When monoclinic BaLu2Hf4S12 (C2/m, no. 12) is calculated with r²SCAN+rVV10, the bulk modulus is 29 GPa.

When the (112) surface of Co5Ge (Cmme) is calculated with DFT (r2SCAN), the work function is 4.62 eV.

When Ni5Ga2P (Cmmm) is calculated with DFT (r2SCAN), the net moment is 0.00 μB/atom.

We ran r²SCAN+rVV10 on tetragonal NdHTe (P4/nmm, no. 129) and found that its volume is 21.2 Å³/atom.

We ran r²SCAN+rVV10 on Th2InSb (R-3m) and found that its energy of formation is -0.62 eV/atom.

When Zr3Hg2N2 (R-3m) is calculated with DFT (r2SCAN), the bulk modulus is 139 GPa.

When orthorhombic La2AcNi6B6C3 (011) (Immm, no. 71) (no spin) is calculated with DFT (r2SCAN), the surface energy is 1.60 J/m2.

We ran HSE06+D3 on orthorhombic InNHBr (Pmn21, no. 31) and found that its volume is 15.7 Å³/atom.

We ran DFT (r2SCAN) on monoclinic Pt8Al (C2/m, no. 12) and found that its net moment is 0.00 μB/atom.

When Mg16Hf15CrB64 (P6/mmm) (no spin) is calculated with DFT (r2SCAN), the volume is 9.7 Å³/atom.

When interstitial H in Ti2GaGe3 (Pmma) is calculated with DFT (r2SCAN), the change of the cell's net moment with one H atom added is 0.00 μB.

We ran DFT-PBEsol on orthorhombic ZrGeSi (001) (Cmcm, no. 63) and found that its surface energy is 1.50 J/m2.

When orthorhombic GeSi2O6 (Pnma, no. 62) is calculated with hybrid DFT (HSE06), the computed least direct gap is 6.03 eV.

When orthorhombic Sm3Si2B12 (Cmmm, no. 65) is calculated with DFT (r2SCAN), the energy of formation is -0.53 eV/atom.

We ran DFT (r2SCAN) on a neutral Ca vacancy in CaPtGa4 (Cmcm) (Ca-rich) and found that its defect formation energy is 2.75 eV.

When the (001) surface of V6Ni20ZnGa (P21/m) is calculated with RPBE, the adsorption energy of O by RPBE is 0.33 eV, the adsorption energy of CO by RPBE is -1.33 eV and the adsorption energy of O less that of CO by RPBE is 1.66 eV.

We ran the study of a defect in HSE06 (with r²SCAN+rVV10's lattice and size correction) on a nitrogen atom occupying an oxygen lattice site in monoclinic Hf2SnO5 (C2/c, no. 15) and found that its defect's acceptor level by HSE06, above the valence-band top is 0.45 eV and its defect's deepest level by HSE06, from the nearer band edge is 0.45 eV.

When triclinic Ba24In15SbP32 (P1, no. 1) is calculated with HSEsol, the computed band gap with spin-orbit coupling is 1.23 eV, the density is 4.82 g/cm³ and the energy above competing phases is 21 meV/atom.

We ran DFT (r2SCAN) on RuO3 (R-3c) and found that its computed band gap is 0.00 eV.

We ran DFT (r2SCAN) on Ca7BeNb8F48 (P1) (remark: the magnetic order is undecided) and found that its net moment is 0.12 μB/atom.

We ran DFT (r2SCAN) on Li2LaPt3 (P6/mmm) and found that its shear modulus is 47 GPa and its Young's modulus is 125 GPa.

When HgMo7Si14N28 (P-6m2) is calculated with DFT (r2SCAN), the energy of formation is -1.07 eV/atom.

We ran DFT (r2SCAN) on cubic Na4Pt7Ga6 (110) (Im-3m, no. 229) and found that its surface energy is 1.11 J/m2.

We ran r²SCANh on Fe2W2MoO12 (Pbcn) and found that its largest atomic moment is 4.03 μB, its magnetisation is 0.00 T and its lead of parallel spins over the best other order is -9 meV per magnetic atom.

We ran DFT (r2SCAN) on monoclinic K2Os2O9 (C2/c, no. 15) and found that its energy of formation is -1.31 eV/atom.

When SrGeF6 (P42/m) is calculated with G0W0 with spin-orbit coupling, the computed band gap is 11.07 eV.

We ran r²SCAN+rVV10 on triclinic CsAg2VSeS3 (P1, no. 1) and found that its shear modulus is 11 GPa and its Young's modulus is 29 GPa.

We ran r²SCAN+rVV10 on rhombohedral LiNb2S4 (0001) (R-3m, no. 166) and found that its work function is 6.09 eV.

We ran r²SCANh on triclinic Sr7Ag7CuHg(AsO4)8 (P1, no. 1) and found that its computed band gap with spin-orbit coupling is 1.60 eV, its density is 5.50 g/cm³ and its energy above competing phases is 52 meV/atom.

When Li3LaN2 (P-3m1) is calculated with DFT (r2SCAN), the net moment is 0.00 μB/atom.

We ran r²SCAN+U on LiMnVO4 (Cmcm) and found that its density is 3.71 g/cm³ and its energy above competing phases is -5 meV/atom.

We ran r²SCAN+rVV10, against HSE06's band edges on interstitial H in InAlSi2Se6 (I4/mcm) and found that its formation energy of interstitial H⁺ at the valence-band top is 1.40 eV.